First-principles data

| Formula | Symmetry | System | Functional | Remark | Result |
|---|---|---|---|---|---|
| p(2×2)-O/Ir(111) (0.25 ML, fcc hollow) | - | surface Ir atom (bonded to 9 Ir, and to N of the adsorbate; 1.1 Å below the adsorbate-free surface's top heavy atom) beside intact adsorbed HNMe2, adsorbed at an areal density of 0.98/nm² | PBEsol ΔSCF on r2SCAN+rVV10 geometries | its lab check passed, but had no case like this | Ir 4f7/2 BE (vs. EF, one-point calibration to experiment) 60.49 eV; iridium 4f7/2 core-electron binding energy shift (ΔCEBE) from the same level in the substrate -0.32 eV |
| gas-phase reaction AlMe2Cl(SMe2) → AlMe2Cl + Me2S | - | - | ωB97M-V//PBE0-D3(BJ) | this method missed its lab check | BDE_298 87.2 kJ/mol; reaction Gibbs free energy at 298 K and 1 bar 37 kJ/mol; reaction Gibbs free energy at 500 K and 1 bar 3 kJ/mol; reaction Gibbs free energy at 700 K and 1 bar -30 kJ/mol |
| otherwise H-terminated Si(001)-2×1 | - | band of the Si-H stretch of SiH bonded to three Si (one mode per cell) at the reacting site after the step Si2H6(g) → Si2H5* + H* (at the two atoms of one dimer (bare Si and bare Si)), in-plane cell area of 2.4 nm² | DFT-PBEsol | the product may have lower forms | vibrational frequency in the harmonic approximation 2093 1/cm |
| OH-terminated α-cristobalite SiO2(101) bearing 4.9 single Si–OH groups per square nanometer | - | C atom (in a molecule with no bond to the surface; bonded to O and 2 C; one of 2 alike) of intact adsorbed acetylacetone (enol), adsorbed at an areal density of 0.61/nm² | r2SCAN+rVV10 | - | bonded C–O distance 1.27 Å; minimum C–C bond length 1.42 Å; longest C–C bond length 1.49 Å; vertical distance above the highest heavy atom of the adsorbate-free surface 1.5 Å |
| hydroxyl-covered (0001) face of alpha-Al2O3 bearing 15.3 bridged OH groups per square nanometre | - | intact adsorbed SnCl4, adsorbed at an areal density of 0.73/nm² | r2SCAN on r2SCAN+rVV10 geometries | a bond of the surface opens | adsorbate-induced vacuum level shift relative to the adsorbate-free surface 1.22 eV |
| amorphous InGaZnO4 (cooled at 3 K/ps) | - | O atom (of a hydroxyl; neighbours Ga at 1.91 Å (which has 5 O), In at 2.31 Å (3 O); H at 0.967 Å; 0.97 Å from the defect) at interstitial H (charge -1; as a hydroxyl; nearest metals Ga at 2.4 Å, In at 2.6 Å, Ga at 2.7 Å, Ga at 2.9 Å and Zn at 3.1 Å) | LAK on r2SCAN geometries | such values missed their lab check; a learned potential made the glass; metals trap two of the electrons, and in HSE06 such forms are almost never as stable as charge +1; the sign means little, as η is near 1 | ¹⁷O QCC (C_Q) -7.42 MHz; electric field gradient asymmetry parameter 0.87 |
| β-gallium oxide | #12 | Mg-for-Ga substitution, octahedral Ga site, -1 charge state, free-carrier scattering neglected, defect concentration 1×10²⁰ cm⁻³ | PBEsol (partly with r2SCAN force constants) + T-matrix and Boltzmann transport | the same calculation in r2SCAN missed its lab check on dopants that give free carriers | mean rate of pure mass-difference scattering of phonons by defects at 1.5 THz 0.19 ns⁻¹; mean rate of pure mass-difference scattering of phonons by defects at 2 THz 0.67 ns⁻¹; mean rate of pure mass-difference scattering of phonons by defects at 3 THz 2.3 ns⁻¹; mean rate of pure mass-difference scattering of phonons by defects at 4 THz 14 ns⁻¹; mean rate of pure mass-difference scattering of phonons by defects at 6 THz 41 ns⁻¹ |
| aluminum nitride | #186 | substitutional Ge on the N site at the (11-20) prismatic stacking fault, fault vector 1/2[1-101], defect charge q = -1 | DFT-r2SCAN | - | Q_Bader(Ge), site nearest the fault plane -2.80 e; nearest-neighbor distance of Ge on the site nearest the fault plane 2.214 Å; Bader charge on Ge in the bulk-like region far from the fault -2.83 e; shortest interatomic distance to Ge at a site far from the fault 2.203 Å |
| C* on Rh(211) with 19.7 pre-adsorbed O* per nm² | - | in-plane cell area 1.07 nm² | r2SCAN+rVV10//rev-vdW-DF2 | the same calculation in rev-vdW-DF2 missed its lab check on clean surfaces; the surface itself rearranges; the layer rearranges into a higher form than its reference, and a lower one may exist; an adsorbed state may be short-lived; may include a further rebuilding of the surface; the slab's lower magnetic state isn't used | E_f (vs. CH4(g), H2(g)) 2.61 eV; shift in adsorption energy vs. the clean surface (positive if weaker) 1.68 eV |
| near-interface O vacancy in Al2O3/Al0.25Ga0.75N(0001) | - | 1.1 Å deep in a-Al2O3 on N-face Al0.25Ga0.75N (000-1), interface 2, 3 Al neighbours | DFT-HSE06 | one site in one model; a nearby site is lower; a lower state of another sort isn't counted; the defect moves or rebonds away from this site; a lower structure may be missing; this method missed its lab check | effective correlation energy U_eff at charge state +1 -0.42 eV |
| gallium arsenide | - | complex of an O-for-As substitution and an As-on-Ga antisite defect, global-minimum configuration found for each charge state | DFT-HSE06 | - | relaxation volume in charge state +1 with the Fermi level at the valence band maximum -16.4 Å3; relaxation volume of the defect with charge +1, electron chemical potential at the CBM 2.5 Å3; sensitivity of the defect formation energy to biaxial tensile strain in the (001) plane, charge state +1, electron chemical potential at the VBM 85 meV/%; dE_f/dε for uniaxial stress ∥ [110] (ε > 0 in tension, q = +1, EF = E_VBM, min. over orientations) -26 meV/%; maximum strain derivative of the defect formation energy over orientations, uniaxial tension along [110], charge state +1, Fermi level at the VBM 109 meV/% |
| one N atom replacing one O atom in amorphous In-Ga oxide (In:Ga atomic ratio 1:2) | - | at an O site with original Ga–O bond lengths of 1.88, 1.91 and 1.95 Å | HSE06 (relaxed in HSE06) | a learned potential made the glass; not checked against measurements, and a related check on crystals missed; the RPA puts such levels lower in energy; one site in one model | transition level ε(1+/1-) measured down from the CBM 1.12 eV |
| ordered Hf0.5Zr0.5O2 | #7 | complex of interstitial H and interstitial H, polar orthorhombic phase, Hf and Zr in alternate (001) planes, charge -1, spin 1/2, about C1 symmetry, nucleus: Zr with 1 H at 2.10 Å and 7 O at 2.10 to 2.37 Å, with the most spin | r2SCAN on HSE06 geometries | this charge is never the stable one | Voronoi spin population of the atom 0.219 electrons |
| amorphous In-Ga-Zn oxide (In:Ga:Zn = 2:1:1) | - | O atom (bonded to 2 In and 1 Ga; 3.90 Å from the defect) at interstitial H (charge -1; as a hydroxyl; nearest metals Ga at 2.5 Å, Ga at 2.6 Å, In at 2.8 Å, Ga at 3.1 Å and Ga at 3.1 Å) | DFT-r2SCAN | not checked against measurements; a learned potential made the glass; it may ionize in a larger cell; metals trap two of the electrons, and in HSE06 such forms are almost never as stable as charge +1; includes a lasting rearrangement of the glass; without the cell's charged background, about 0.2 eV higher per unit of positive charge; with the core hole its sign may differ | initial-state O 1s core-level binding energy shift relative to the O average in the defect-free film -0.40 eV; initial-state O 1s core-level binding energy shift relative to the same atom in the defect-free structure -0.22 eV |
| free-standing defect-free H-phase MoS2 monolayer with one W adatom, at 2% biaxial tensile strain | - | in its adsorbed configuration | r2SCAN+rVV10 | - | Hirshfeld atomic spin moment, W 0.00 Bohr magnetons; total spin magnetic moment 0 Bohr magnetons; nearest-neighbor W–S distance 2.29 Å |
| aqueous conversion of [Ta(C7H5O2)(OH)4(H2O)] (distorted octahedral, singlet, ligand bound by 1 carboxyl O) to [Ta(C7H5O2)(OH)4] (octahedral, singlet, ligand bound by 2 carboxyl O) | - | balanced by liquid water; ligand, in any protonation state: benzoate | r2SCAN-D4/SMD//B3LYP-D4 with no outer waters | not checked against measurements | Gibbs energy change under standard-state conditions at 25 °C 10.2 kJ/mol |